First-principles data

compound  symmetry  case  theory  remark  result
In5GaP4Sb2  No. 8  Sb_In× (site 3 of 5), 36-atom cell, μi = μi(pure element)  PBEsol  -  E_f 1.65 eV
Ca2Mg4Zn  -  (0001)-oriented film, thickness t ≈ 15 Å (ordered-cell indices)  LDA  -  work function 3.86 eV
Cd5SeTe4  No. 119  (100) surface plane, 6.8 Å slab  r²SCAN  -  electron affinity (EA) 3.83 eV
TiNb3CN3  No. 160  (11-20) surface plane, 4.6 Å slab  HSE03  -  calculated E_gap 0.00 eV
Fe3Co3Ga2  No. 47  -  MACE-MPA-0 (machine-learned potential)  -  Hill shear modulus 81.24 GPa; Hill-averaged Young's modulus 212.5 GPa; Hill-averaged Poisson ratio 0.308
Cs2HgClBr3  No. 71  (100) surface plane, 5.4 Å slab  LDA  -  ionisation energy 5.72 eV
FeGa2Al6  No. 189  -  LDA  doubtful: it includes the strain energy of another functional's geometry  formation energy per atom -0.15 eV atom⁻¹
Mo2S3Se  Pmc21  sheet, 1 layer  rVV10  doubtful  ionisation energy 6.12 eV
caesium lead bromide  No. 63  Cl_Br (4-fold site), substituted fraction x = 1/18  DD-r2SCANH  -  calculated width of the largest electronic gap close to EF 4.766 eV; calculated energy gap between occupied and unoccupied states 4.766 eV
Rb2TlBr3  No. 71  -  MACE-MPA-0 (machine-learned potential)  -  volume per atom 41.6 Å³/atom
IrPt3Ni3  No. 148  (10-11) surface plane, 11.0 Å slab  HISS  -  average DOS within approximately ±0.2 eV of the Fermi level 0.250 states/eV per atom; spin polarization P close to the Fermi level -9.94 %; largest local spin magnetic moment μ_spin 1.399 μB
InGa3PAs3  No. 1  Sb_As (next to 2 Ga and 2 In), substituted fraction x = 1/12  revPBE0  -  calculated width of the largest electronic gap close to EF 1.555 eV; calculated energy gap between occupied and unoccupied states 1.555 eV